| crystal | symmetry | system | theory | remark | substitutional energy [eV] |
|---|---|---|---|---|---|
| MnAg3Se4 | I-42m, #121 | substitutional Re on the Mn site (ReMn), 1/4 substitution | MACE-MPA-0 (machine-learned potential) | - | 1.26 |
| V2MoSe6 | P-1, #2 | substitutional W on the Mo site (W(Mo)), 1/4 substitution | SOGGA | doubtful: it includes the strain energy of another functional's geometry | 0.44 |